Simulation summary

When wolframite-type ScNbO4 in P2/c (at 300 K) is calculated with r2SCAN, the cubic anharmonicity of the forces at classical thermal amplitudes as a percentage of the harmonic term is 15, the 100 × τ_4ph⁻¹/τ_total⁻¹ for heat-carrying modes is 4 and the percentage of κ_lat carried by phonon coherences is 6.